Task: estimate the MACE-MPA-0 (machine-learned potential) result for Ba₂Ag (space group I4/mmm).
Answer: G_VRH 9.25 GPa, Young's modulus (Voigt–Reuss–Hill average) 23.05 GPa, elastic stiffness c11 34.12 GPa, elastic stiffness c12 4.52 GPa, elastic stiffness c13 7.96 GPa and elastic stiffness c33 27.48 GPa